Task: estimate the r2SCAN+rVV10 result for the LaCu₂(10-10)/lead zirconate (100) interface.
Answer: minimum distance across the interface d_min 2.33 Å and interfacial dipole energy 0.29 eV

Task: estimate the r2SCAN+rVV10 with HSE06 band edges result for scandium dodecaboride (110)/cubic zirconia(110) (remark: this method failed a lab check: a barrier's change between two metals on one substrate).
Answer: Schottky barrier to the conduction band 1.50 eV and Schottky barrier to the valence band 3.49 eV